{"formula": "tetragonal K2GaCl4F", "sg": "P4/mmm", "xc": "r²SCAN+rVV10 shifted to the HSE06 gap", "refractive index at 589 nm (across c)": 1.67, "refractive index at 589 nm (along c)": 1.59}
{"formula": "CuFe2Se4", "sg": "Fd-3m", "xc": "r2SCAN meta-GGA", "mean Bader basin volume (Cu) [Å³]": 14.8, "mean Bader basin volume (Fe) [Å³]": 10.8, "mean Bader basin volume (Se) [Å³]": 25.2}
{"formula": "LaCu6Zn6", "sg": "Immm", "xc": "r2SCAN meta-GGA", "energy of formation [eV/atom]": -0.16}
{"formula": "LaPt2In", "sg": "R-3m", "xc": "r2SCAN meta-GGA", "field gradient Vzz (La) [×10²¹ V/m²]": -9.11, "field gradient's asymmetry (La)": 0.00, "quadrupole coupling size (La) [MHz]": 45.4, "highest NQR line (La) [MHz]": 9.73, "field gradient Vzz (In) [×10²¹ V/m²]": 18.9, "field gradient's asymmetry (In)": 0.00}
{"formula": "rhombohedral ordered Ba0.8Ca0.2S", "sg": "R-3m", "xc": "r²SCAN+rVV10", "electron mass (in the ab plane) [m_e]": 0.44, "electron mass (along c) [m_e]": 0.49}
{"formula": "triclinic NaCa2Si3O8(OH)", "sg": "P-1", "xc": "r2SCAN meta-GGA", "electron density of states mass [m_e]": 0.48, "effective density of conduction states at 300 K [per cm³]": 8.4e+18, "distance to the next conduction band [eV]": 1.42, "hole mass [m_e]": 29, "hole density of states mass [m_e]": 20, "effective density of valence states at 300 K [per cm³]": 2.2e+21}
{"formula": "orthorhombic Ca4Au3Ga", "sg": "Pmm2", "xc": "r2SCAN meta-GGA", "electrons per atom (filled shells, Au 5d)": 9.8, "band centre from the Fermi level (filled shells, Au 5d) [eV]": -4.83, "electrons per atom (filled shells, Ga 4s)": 1.7, "band centre from the Fermi level (filled shells, Ga 4s) [eV]": -5.99, "electrons per atom (filled shells, Ga 4p)": 3.0, "band centre from the Fermi level (filled shells, Ga 4p) [eV]": -1.70}
{"formula": "cubic Cs2HfAt6", "sg": "Fm-3m", "xc": "HSE06 hybrid DFT", "computed least direct gap [eV]": 2.57, "computed band gap with spin-orbit coupling [eV]": 1.84, "computed least direct gap with spin-orbit coupling [eV]": 1.84}
{"formula": "cubic KTl2AlF6", "sg": "Fm-3m", "xc": "r2SCAN meta-GGA", "r2SCAN gap without the coupling [eV]": 5.03}
{"formula": "orthorhombic La2TiO5", "xc": "r2SCAN meta-GGA", "r2SCAN gap without the coupling [eV]": 3.84}
{"formula": "MnSb3(PO4)6", "sg": "P1", "xc": "r²SCAN+U", "energy of formation [eV/atom]": -2.17}
{"formula": "rhombohedral Li4PaNp3S8", "sg": "R-3m", "xc": "HSE06 hybrid DFT", "computed band gap [eV]": 0.00}